First-principles data

compound & space group & case & functional & result \\
\hline
La2OSeF2 & R-3m & Bi substituting for Se, 16.7% Bi & r²SCAN+rVV10 & total magnetic moment per cell 1 μ_B; maximum site-projected spin moment 0.490 μ_B \\
Nb3Cu & P4/nmm & neutral O interstitial, 32-atom cell & vdW-DF2 & N(E) within ~0.4 eV of E$_F$ 0.786 states/eV per atom \\
cation-ordered rock-salt Li$_3$NbO$_4$ & - & point defect $\mathrm{Cd_{Li}}$, 1/12 substitution & r²SCAN+D3(BJ) & calculated largest energy gap near the Fermi level 2.903 eV; calculated energy gap between occupied and unoccupied states 0.532 eV \\
Hf2CN & P4/nmm & (110) surface, 4.6 Å film & HSE06 hybrid DFT & workfunction 2.36 eV \\